Simulation summary

Mn$_3$Ni$_{24}$Ge$_5$ (manganese nickel germanide) (space group Pm$\bar{3}$m, #221) by DFT (r2SCAN) => B$_0$ 199 GPa